First-principles data

DFT-HSE06 run on triclinic IrBiSb [P1̄, No. 2], Sb_Bi× center, 36-atom cell finished: average outward displacement of the defect's nearest neighbors = -0.052 Å, greatest distance moved by any host atom = 0.063 Å
DFT-r2SCAN run on rhombohedral Hf₂AsP [R3m, No. 160], Vac_As× center, 52-atom cell finished: average outward displacement of the defect's nearest neighbors = 0.058 Å, greatest distance moved by any host atom = 0.154 Å
DFT-r2SCAN run on rhombohedral Pd₆Ga₈Al [R3̄, No. 148], Vac_Pd× center, 30-atom cell finished: average outward displacement of the defect's nearest neighbors = -0.069 Å, greatest distance moved by any host atom = 0.164 Å
r2SCAN+rVV10 run on monoclinic SnGe₃Te₄ [Pm, No. 6], Sn_Te× center (site 4 of 4), 32-atom cell finished: average outward displacement of the defect's nearest neighbors = -0.134 Å, greatest distance moved by any host atom = 0.162 Å
DFT-r2SCAN run on triclinic Sn₂Ge₅ [P1̄, No. 2], Vac_Sn× center (next to 2 Ge and 2 Sn), 28-atom cell finished: average outward displacement of the defect's nearest neighbors = -0.425 Å, greatest distance moved by any host atom = 0.505 Å
DFT-r2SCAN run on Ru3Co3Ge2Si4 [Amm2], neutral Co-on-Si antisite (next to 4 Co, 2 Ge, 4 Ru and 4 Si), 36-atom cell (remark: doubtful: the result may have an error that comes from the set-up or the analysis) finished: average outward displacement of the defect's nearest neighbors = 0.009 Å
DFT-r2SCAN run on cubic Yb₄As₃ [I4̄3d, No. 220], Vac_Yb× center, 28-atom cell finished: average outward displacement of the defect's nearest neighbors = -0.042 Å, greatest distance moved by any host atom = 0.400 Å
r2SCAN+D3(BJ) run on trigonal TiPt₃Se₈ [P3̄m1, No. 164], Vac_Pt× center (site 2 of 2), 36-atom cell finished: average outward displacement of the defect's nearest neighbors = -0.180 Å, greatest distance moved by any host atom = 0.599 Å
DFT-r2SCAN run on tetragonal MoPd₄ [I4/m, No. 87], Vac_Pd× center, 30-atom cell finished: average outward displacement of the defect's nearest neighbors = -0.049 Å, greatest distance moved by any host atom = 0.117 Å
DFT-r2SCAN run on orthorhombic NiCu₅ [Amm2, No. 38], Vac_Cu× center (site 1 of 5), 36-atom cell finished: average outward displacement of the defect's nearest neighbors = -0.025 Å, greatest distance moved by any host atom = 0.032 Å
DFT-r2SCAN run on tetragonal Ta₂WRu₉ [P4/mmm, No. 123], W_Ru× center (site 1 of 4), 48-atom cell finished: average outward displacement of the defect's nearest neighbors = 0.034 Å, greatest distance moved by any host atom = 0.155 Å
DFT-r2SCAN run on trigonal In₂AlN₃ [P3m1, No. 156], Vac_Al× center (site 2 of 2), 36-atom cell finished: average outward displacement of the defect's nearest neighbors = 0.544 Å, greatest distance moved by any host atom = 0.610 Å
DFT-r2SCAN run on trigonal Sc₆RuP₂ [P31m, No. 157], Ru_P× center, 27-atom cell finished: average outward displacement of the defect's nearest neighbors = -0.057 Å, greatest distance moved by any host atom = 0.170 Å
DFT-r2SCAN run on Ta2PdAl3 [P63/mmc], neutral Al vacancy, 36-atom cell finished: average outward displacement of the defect's nearest neighbors = -0.041 Å, greatest distance moved by any host atom = 0.230 Å
DFT-r2SCAN run on CaMg14Zr [P4/mmm], neutral Zr-on-Mg antisite (site 4 of 5), 32-atom cell finished: average outward displacement of the defect's nearest neighbors = -0.019 Å, greatest distance moved by any host atom = 0.043 Å
DFT-r2SCAN run on orthorhombic Ca₂LaTaN₄ [Pmn2₁, No. 31], Ca_Ta× center, 32-atom cell finished: average outward displacement of the defect's nearest neighbors = 0.327 Å, greatest distance moved by any host atom = 0.392 Å
DFT-r2SCAN run on HfIr6Si4 [P-6m2], neutral Ir vacancy (12-fold site), 33-atom cell finished: average outward displacement of the defect's nearest neighbors = -0.035 Å, greatest distance moved by any host atom = 0.097 Å
DFT-r2SCAN run on tetragonal V₅MnSi₂ [P4̄m2, No. 115], Va_V× center (site 2 of 2), 32-atom cell finished: average outward displacement of the defect's nearest neighbors = 0.004 Å, greatest distance moved by any host atom = 0.157 Å
DFT-r2SCAN run on Zr6CO [R32], neutral Zr vacancy (next to 2 C), 32-atom cell finished: average outward displacement of the defect's nearest neighbors = 0.132 Å, greatest distance moved by any host atom = 0.190 Å
DFT-r2SCAN run on tetragonal TiGeO₄ [I4₁md, No. 109], Vac_Ge× center, 48-atom cell finished: average outward displacement of the defect's nearest neighbors = 0.192 Å, greatest distance moved by any host atom = 0.254 Å
DFT-r2SCAN run on orthorhombic CoNiGe₄ [Fmmm, No. 69], Vac_Ni× center, 24-atom cell finished: average outward displacement of the defect's nearest neighbors = -0.024 Å, greatest distance moved by any host atom = 0.077 Å
DFT-r2SCAN run on cubic MgPtAs [F4̄3m, No. 216], Vac_Mg× center, 48-atom cell finished: average outward displacement of the defect's nearest neighbors = -0.800 Å, greatest distance moved by any host atom = 0.800 Å
DFT-r2SCAN run on tetragonal CaPt₂AlSi [P4/nmm, No. 129], Vac_Pt× center (4-fold site), 30-atom cell finished: average outward displacement of the defect's nearest neighbors = -0.060 Å, greatest distance moved by any host atom = 0.091 Å
DFT-r2SCAN run on tetragonal Ru₄Ir₄Co [I4/mmm, No. 139], Co_Ru× center, 27-atom cell finished: average outward displacement of the defect's nearest neighbors = -0.005 Å, greatest distance moved by any host atom = 0.019 Å